Computed values

PET-OMat-S (machine-learned potential) run on rhombohedral AsCaClSr in R3m (remark: without LO-TO splitting) finished: highest optical phonon frequency at Γ = 203 cm-1